Compound  Space group  Theory  Result  measured
orthorhombic nickel(II) oxide  Cmcm, orthorhombic  SCAN+rVV10  maximum local spin moment 1.599 μ_B  NiO (Fm-3m): ordered moment 1.81 μB (for Ni, neutron diffraction)
rhombohedral rubidium iodate  R3m, rhombohedral  DFT (PBEsol)  low-frequency dielectric constant 8.6  -